Simulation summary

| formula | space group | method | conduction-band effective mass [m0] |
|---|---|---|---|
| Br2 Cl4 Na2 Pu1 | C2/m, no. 12 | r2SCAN+rVV10 | 30.00 |
| Fe4 S1 Te3 | P4mm, no. 99 | r2SCAN+rVV10 | 3.20 |
| Li4 Mn1 O16 P4 V3 | Pm, no. 6 | r2SCAN+U | 0.62 |
| Ce2PuO6 | P-3m1 | r2SCAN | 8.00 |
| Cs1 F5 | P6₃/mmc, no. 194 | r2SCAN | 4.60 |
| NaCrV2O7 | C2 | r2SCAN+U | 6.00 |
| h-MgO | P6₃/mmc, no. 194 | r2SCAN | 0.38 |
| K2CrO3 | C2/c | r2SCAN+U | 8.30 |
| F6 K3 Na1 Rb2 | C2/m, no. 12 | r2SCAN | 0.53 |
| Fe1 Ni1 O6 Te1 | P4₂nm, no. 102 | r2SCAN+U | 4.30 |
| O8 Rb3 Ta1 | I4̄2m, no. 121 | r2SCAN | 1.50 |
| C₆H₈Mn₃O₁₀P₂ | P2₁/c, no. 14 | r2SCAN+rVV10 | 2.00 |
| Ag2 Ge1 Mg1 Se4 | I4̄, no. 82 | r2SCAN+rVV10 | 0.15 |
| O4 Rb2 Sm1 Tm1 | P2/m, no. 10 | r2SCAN | 0.61 |
| HfCl4 | C2/c | r2SCAN+rVV10 | 2.30 |
| Cs3La(N3)6 | P-1 | r2SCAN | 35.00 |
| Ba1 O3 Pd1 Sr1 | Imm2, no. 44 | r2SCAN | 0.50 |
| F6 K2 Rb1 U1 | R3, no. 146 | r2SCAN+U | 0.62 |
| Ge2 La6 Rh1 S14 | P1, no. 1 | r2SCAN | 2.60 |
| Cl5 Tl2 V1 | P4/mmm, no. 123 | r2SCAN+U+rVV10 | 12.00 |
| F4 Ge1 Mg1 | C2, no. 5 | r2SCAN+rVV10 | 1.90 |
| Li2BaTcCl8 | P-1 | r2SCAN+rVV10 | 49.00 |
| Cl6 In1 Na1 U1 | P3̄1c, no. 163 | r2SCAN+U | 28.00 |
| Cl1 F2 Li6 N1 | C2/m, no. 12 | r2SCAN | 0.54 |